1. FGaMnO5Sr2 (space group Pmmm, #47), +1.5% shear strain between [100] and [001]: PET-OMat-S (machine-learned potential) (remark: not the ground state) strain energy 0.830 meV atom⁻¹, shear stress component 1.474 GPa